| Crystal | Space group | System | Method | Energy relative to the unstrained cell [meV/atom] | Uniaxial stress, positive in tension [GPa] |
|---|---|---|---|---|---|
| WVCN | P3m1, no. 156 | -0.8% uniaxial strain along [11-20] | PET-OMat-S (machine-learned potential) | 1.135 | -4.692 |